Simulation summary

With r2SCAN, we obtain for Li7Cu4Si4 (P-4m2, #115) a net magnetic moment μ of 0.00 μB per atom. Calculations on La3ScAl2H18 (P-3, #147) with r2SCAN yield a net magnetic moment μ of 0.00 μB per atom. Calculations on BiCdO2I (Cmc21) with vdW-DF3-opt2 yield a net magnetic moment μ of 0.00 μB per atom. With r2SCAN, we obtain for NaYCu2O4 (P4/mmm, #123) a net magnetic moment μ of 0.00 μB per atom. Calculations on SrCaAl4As4 (P-3m1, #164) with r2SCAN+rVV10 yield a net magnetic moment μ of 0.00 μB per atom. Calculations on SrLaInTe3 (Imm2, #44) with HSE06 yield a net magnetic moment μ of 0.00 μB per atom. With r2SCAN+rVV10, we obtain for La2AlCl (I4_1/amd, #141) a net magnetic moment μ of 0.00 μB per atom. With r2SCAN, we obtain for RbSbBr2F2 (P2_1/m, #11) a net magnetic moment μ of 0.00 μB per atom. Calculations on rock-salt scandium arsenide (Fm-3m, #225) with r2SCAN yield a net magnetic moment μ of 0.00 μB per atom. Calculations on Rb2Zn3Te4 (Ibam, #72) with HSE06 yield a net magnetic moment μ of 0.00 μB per atom. Calculations on CuZn4AsTe3 (P6_3mc, #186) with HSE06+D3 yield a net magnetic moment μ of 0.00 μB per atom. Calculations on CuCd2AlTe4 (I-42m, #121) with HSE06 yield a net magnetic moment μ of 0.00 μB per atom. Calculations on Li7TiSi (P3m1, #156) with r2SCAN (remark: the magnetic order is undecided) yield a net magnetic moment μ of 0.20 μB per atom. Calculations on Nd6Ti8O25 (C2/c, #15) with r2SCAN (remark: 4f moments left out) yield a net magnetic moment μ of 0.00 μB per atom. Calculations on Sc2WO6 (Pbcn, #60) with r2SCAN yield a net magnetic moment μ of 0.00 μB per atom. Calculations on AgBiTe3 (R3m, #160) with PBEsol yield a net magnetic moment μ of 0.00 μB per atom. With r2SCAN, we obtain for Ga2Al3 (P4/mmm) a net magnetic moment μ of 0.00 μB per atom. Calculations on YRu (Pm-3m, #221) with r2SCAN yield a net magnetic moment μ of 0.00 μB per atom. With r2SCAN, we obtain for Li3P2 (Immm, #71) a net magnetic moment μ of 0.00 μB per atom. With r2SCAN+rVV10, we obtain for RbMgF3 (P63/mmc) a net magnetic moment μ of 0.00 μB per atom. Calculations on CsBi4F13 (I-4, #82) with r2SCAN yield a net magnetic moment μ of 0.00 μB per atom. Calculations on Na2(BF4)(BH4) (P-42m) with r2SCAN yield a net magnetic moment μ of 0.00 μB per atom. With r2SCAN+U, we obtain for Li3NiMnO5 (P2/c, #13) a net magnetic moment μ of 0.00 μB per atom. With r2SCAN, we obtain for ScTa3 (Fm-3m) a net magnetic moment μ of 0.00 μB per atom.